Simulation summary

Within r2SCAN, a Mg-for-B substitution paired with a B antisite on the N site in h-BN in P6$_{3}$/mmc (experimental lattice constants, q = -1) (remark: such values missed their lab check, which had only other elements) is found to have an initial-state B 1s binding-energy shift from the perfect crystal (one atom 1.3 Å from the defect's centre) of -2.72 eV, an initial-state B 1s binding-energy shift from the perfect crystal (one atom 2.0 Å from the defect's centre) of -1.62 eV, an initial-state B 1s binding-energy shift from the perfect crystal (one atom 2.1 Å from the defect's centre) of -1.70 eV, an initial-state B 1s binding-energy shift from the perfect crystal (mean over 2 atoms 2.7 Å from the defect's centre) of -1.55 eV, an initial-state B 1s binding-energy shift from the perfect crystal (one atom 3.0 Å from the defect's centre) of -1.43 eV and an initial-state B 1s binding-energy shift from the perfect crystal (one atom 3.1 Å from the defect's centre, the lower in value of 2 sorts there) of -1.38 eV.